Within DFT-PBEsol, the band of the N-C stretch of CH2 bonded to C and N (mixed with the rock of CH3 bonded to C; the 2nd highest in wavenumber of 4 such; one mode per cell) at the reacting site after the step Hf(NEtMe)4 → Hf(NEtMe)3* + NEtMe* on β-Si₃N₄(0001) with no adsorbed species (1.5 nm² per periodic cell) (remark: the product may have lower forms) is found to have a mean length of the bonds involved in the stretch of 1.499 Å.

Within r2SCAN on r2SCAN+rVV10 geometries, a surface O atom (bonded to Si, and to Hf of the adsorbate; 0.3 Å below the adsorbate-free surface's top heavy atom) beside the adsorbed product of the step O-Hf(NEtMe)3* + H2S → O-Hf(NEtMe)2(SH)* + HNEtMe (earlier: Hf(NEtMe)4 binds at O-H and loses NEtMe as HNEtMe) on α-cristobalite SiO2(101) with 4.9 single silanols per nm² (coverage 0.61 per nm²) (remark: the product may have lower forms) is found to have a ground-state Bader charge of O of -1.48 e and an O Bader charge (core-hole state, incl. hole charge) of -0.84 e.

The (Cuᵢ–La_Hf) defect complex in m-hafnium dioxide (μ_tot(q = 0) = 0 μB, μ_tot(q = -1) = 1 μB, q = 0 in a metastable atomic configuration) was studied in DFT-HSE06 (remark: one charge is never the lowest (negative U); such energies were too low in their lab check), where its E_abs for electron photoemission to the conduction band from q = -1 (vertical) equals 1.82 eV.

Within r2SCAN+rVV10 on rescaled rev-vdW-DF2 geometries, out-diffusion of boron at the (100) face of molybdenum (1.3 B atoms/nm², from the lowest-energy site at a depth of 2.15–4.3 Å to the lowest-energy site within 2.15 Å below the surface) (remark: not checked against measurements; not the effective barrier, as the route passes a lower minimum that would trap the atom) is found to have a transition-state energy relative to the initial state, excluding zero-point energy of 1.61 eV.

neutral-water hydrolysis of the B-O bond of [BF₃-OSiH₃]⁻ (borosilicate-glass cluster) (microsolvated by 3 additional waters, in pure water, direct adduct-free channel) was studied in ωB97M-V/SMD//B3LYP-D4 (remark: this method missed its lab check), where its ΔG(separated reactants → reactant complex) at 25 °C equals 14.0 kJ mol⁻¹, its Gibbs energy of the transition state relative to the separated reactants (B-O forms and B-O breaks, 25 °C) equals 158.0 kJ/mol and its G_rel of the product complex (25 °C, reference: infinitely separated reactants) equals 25.2 kJ mol⁻¹.

Within RPBE on rescaled r2SCAN geometries, the F-S pair, with F off-centre on a vacant Ru site and S on the Ru site, in ruthenium metal in P6₃/mmc (2.58 Å pair in a 96-site cell, parent sites 2.65 Å apart, no host atom common to both first shells, F–Ru coordination number 2) (remark: the same calculation in r2SCAN missed its lab check on indium's pairs in Cu and Ag; may include binding to the vacancy beside F; the interaction reaches far, so further shells and periodic images may matter) is found to have a pair binding energy (positive when binding is favorable) of 1.332 eV.

Within DFT-r2SCAN, an O atom (bonded to 3 In; 3.78 Å from the defect) at an O vacancy holding two H (charge +2; as one H on metal and a hydroxyl; the missing O was bonded to 3 In and 1 Zn; nearest metals In at 2.1 Å, In at 2.3 Å, Zn at 2.3 Å, In at 2.6 Å and Ga at 3.3 Å) in amorphous In-Ga-Zn oxide (In:Ga:Zn = 4:1:1) (remark: such values missed their lab check; a learned potential made the glass) is found to have a ¹⁷O quadrupole coupling C_Q (eQV_zz/h) of 5.85 MHz and an electric field gradient asymmetry parameter of 0.28.

Within RPBE, atomic N adsorbed on bare tetragonal W2N(001), of the β-Mo2N type (coverage 0.68 per nm²) (remark: the same calculation in r2SCAN+rVV10 missed its lab check; the surface is metastable, as it has a lower form) is found to have an E_ads (negative for stable adsorption) of -5.61 eV and a ΔE_ads relative to ½ N₂(g) of -0.54 eV.